First-principles data

Formula	Space group	System	Theory	Remark	Result
TaFe₃	No. 225	-	WC	-	density of states within about 0.4 eV of the Fermi level 0.610 states/eV per atom; spin polarisation near the Fermi level -1.93 %; largest spin moment on one atom 2.557 μB
Sn4S4Se3Te	P3m1	neutral Sn-on-S antisite (site 3 of 4), 36-atom cell	PBE+D3(BJ)	-	density of states within about 0.4 eV of the Fermi level 0.291 states/eV per atom
trigonal platinum dibismuthide	No. 157	substitutional Sn on the Bi site (site 2 of 3), 1 in 18	PBEsol	-	density of states within about 0.4 eV of the Fermi level 0.417 states/eV per atom
TiPtSe₄	No. 164	substitutional As on the Se site (next to 3 Ti), 6.25% As	GFN1-xTB (tight binding)	doubtful: it relaxed to a cell whose proportions differ from the given one's by over 8%	density of states within about 0.4 eV of the Fermi level 0.949 states/eV per atom